LDA gives Hg4SnSe5 [I4/mmm] a density of states N(E) averaged over approximately EF ± 0.2 eV of 0.340 states/eV per atom.

HSE06 predicts that Ag2CdSnS4 [I-42m] has a computed minimum direct band gap of 1.338 eV.

rVV10 gives MgAl2S4 [R-3m] a lowest zone-centre optic mode frequency (negative when imaginary) of 58.53 cm^-1.

GGA-PBEsol predicts that tetragonal LaTi₂Zn₄ [I4/mmm] has a C33 of 184.3 GPa, a C44 of 54.28 GPa, a Poisson's ratio (Hill) of 0.232, a longitudinal wave speed cL in a polycrystal of 5.104 km/s, an aggregate shear-wave velocity VS of 3.015 km/s and a θD from elastic constants of 385.0 K.

HSE06 predicts that tetragonal La₃MnN [P4/mmm] (remark: doubtful) has an average volume per atom of 26 Å³/atom.

r²SCAN gives triclinic MgGaAlSeS₂Te [P1] an enthalpy of formation of -1.0 eV/atom.

GFN1-xTB (tight binding) gives Al2PAs [R-3m] an average volume per atom of 23 Å³/atom.

LDA gives orthorhombic TiSnS₄ [P222₁] an electron effective mass m* of 0.71 m0.

r²SCAN predicts that hexagonal HfTa₂Ti₃N₆ [P6̄m2] has a density of states N(E) averaged over approximately EF ± 0.4 eV of 0.379 states/eV per atom.

rev-vdW-DF2 predicts that rhombohedral MoS₂ has an a of 3.174 Å, a lattice parameter c of 18.45 Å, a density ρ of 4.956 g cm⁻³, a nearest-neighbor distance averaged over all atoms of 2.412 Å, a shortest S–X distance (X in the first shell) of 2.412 Å and a longest center-to-vertex distance in the S coordination polyhedron of 2.413 Å. Measurements on it find a = 3.16, c = 18.33 Å (3R) and a density of 5.0098 g/cm³ (3R, single crystal).

PET-OMAD-S (machine-learned potential) predicts that orthorhombic Ga₆PAs₄Sb [Pmm2] has an average volume per atom of 23 Å³/atom.

HISS gives HgZn2SSe2 [Imm2] a computed bandgap energy of 1.8 eV.

r²SCAN predicts that C40 VSi₂ (+1.2% uniaxial strain along [11-20]) has a lattice parameter c of 6.311 Å, a density ρ of 4.704 g cm⁻³, a nearest-neighbor distance averaged over all atoms of 2.471 Å, a shortest Si–X distance (X in the first shell) of 2.461 Å, a longest center-to-vertex distance in the Si coordination polyhedron of 2.675 Å and a mean transverse normal strain of -0.147 %. As measured, unstrained VSi2 (C40, P6222) has a = 4.572, c = 6.373 Å and a density of 4.63 g/cm³.

GGA-PBEsol predicts that monoclinic CsRbK₂Cd₄As₄ [C2/m] (+1.2% uniaxial strain along [001]) has an E(ε) − E(0) of 0.467 meV/atom and a σ_uniaxial (tensile > 0) of 0.563 GPa.

GGA-PBEsol gives LaPtIrP2 [I-4m2] an enthalpy of formation of -0.9 eV/atom.

CHGNet 0.3.0 (machine-learned potential) predicts that monoclinic AuAg₂ [C2/m] (-1.5% biaxial strain in the (001) plane) (remark: without LO-TO splitting) has a highest phonon wavenumber at q = 0 (without LO–TO splitting) of 133 cm^-1.